DFT results

At the r²SCAN level, KTlCu2S2 (space group P4/nmm) shows a magnetic moment of 0.00 Bohr magnetons per atom.

According to GGA-PBE, KBa4Bi3O (space group I4/mcm) has a magnetic moment of 0.00 Bohr magnetons per atom.

At the r2SCAN+rVV10 level, RbAu3S2 (space group Cmcm) shows a magnetic moment of 0.00 Bohr magnetons per atom.

At the r2SCAN+rVV10 level, Tl2VBr2Cl4 (space group Fmmm) shows a magnetic moment of 0.00 Bohr magnetons per atom.

At the r²SCAN level, AgSi2AsS6 (space group C2/c) shows a magnetic moment of 0.00 Bohr magnetons per atom.

According to r2SCAN0, benitoite-type KMgP3O9 has a magnetic moment of 0.00 Bohr magnetons per atom.

At the r²SCAN level, RbY2SbO5 (space group Fmmm) shows a magnetic moment of 0.00 Bohr magnetons per atom.

According to r2SCAN+rVV10, Ac4Te5S (space group P21/m) has a magnetic moment of 0.00 Bohr magnetons per atom.

At the r2SCAN+rVV10 level, Ba3TeS2 (space group P-3m1) shows a magnetic moment of 0.00 Bohr magnetons per atom.

At the GGA-PBEsol level, NpReB4 (space group Pbam) (remark: the magnetic order is undecided) shows a magnetic moment of 0.00 Bohr magnetons per atom.

At the HSE level, ZnSO4 (space group I-4) shows a magnetic moment of 0.00 Bohr magnetons per atom.

At the r2SCAN+U level, NiMn4F10 (space group P42/mnm) shows a magnetic moment of 0.00 Bohr magnetons per atom.

At the HSEsol level, Ag2SiP2 (space group I-42d) shows a magnetic moment of 0.00 Bohr magnetons per atom.

At the r²SCAN level, Cu2MgO4 (space group I41/amd) shows a magnetic moment of 0.00 Bohr magnetons per atom.

At the GGA-PBE level, Rh6Al7 (space group R-3m) shows a magnetic moment of 0.00 Bohr magnetons per atom.

At the r²SCAN level, Mg2Hg4Si3Te11 (space group P1) shows a magnetic moment of 0.00 Bohr magnetons per atom.

According to r²SCAN, Na2LiAgF6 (space group Fm-3m) has a magnetic moment of 0.00 Bohr magnetons per atom.

At the r2SCAN+D4 level, Hg5Al2I2Br6 (space group P-1) shows a magnetic moment of 0.00 Bohr magnetons per atom.

At the GGA-PBE level, Zr3V5N4 (space group Pmm2) shows a magnetic moment of 0.00 Bohr magnetons per atom.

At the r²SCAN level, Tl3InTe4 (space group I-42m) shows a magnetic moment of 0.00 Bohr magnetons per atom.

According to r2SCAN+D4, AgScP2Se6 (space group P-31c) has a magnetic moment of 0.00 Bohr magnetons per atom.

According to r2SCAN+U, Cs3NiO2(O2)2 (space group P-1) (remark: the magnetic order is undecided) has a magnetic moment of 0.30 Bohr magnetons per atom.

According to r2SCAN+rVV10, YCoTe (space group F-43m) has a magnetic moment of 0.00 Bohr magnetons per atom.

At the r2SCAN+U level, KCr2F6 (space group Cm) shows a magnetic moment of 0.78 Bohr magnetons per atom.